crystal	symmetry	method	volume [A^3/atom]
Zn2In2O5	P6_3/mmc	DFT (r2SCAN)	13
La6CuSb2	P-62m	r2SCAN+rVV10	32
LiNpHfS4	Imma	DFT (r2SCAN)	24
Ca3RhGa3	C2/m	DFT (r2SCAN)	23